First-principles data

r2SCAN+rVV10 run on Li2In2TeSe3 (C2) finished: mean atomic volume = 27.4 A^3/atom
r²SCAN run on BaPd6O12 (C2/m) finished: barium 5p occupation number per atom = 5.9, mean energy of the filled barium 5p states measured from the Fermi level = -12.59 eV, palladium 4d occupation number per atom = 8.0, mean energy of the filled palladium 4d states measured from the Fermi level = -4.60 eV, oxygen 2p occupation number per atom = 4.8, mean energy of the filled oxygen 2p states measured from the Fermi level = -4.55 eV